Simulation summary

WOCl4 on the bare RuAl(110) surface, molecular adsorption, coverage 1.00 nm⁻² / rev-vdW-DF2 (remark: at best metastable, as a reacted form is lower in r2SCAN+rVV10) / shortest bond from adsorbate W to surface Ru 2.72 Å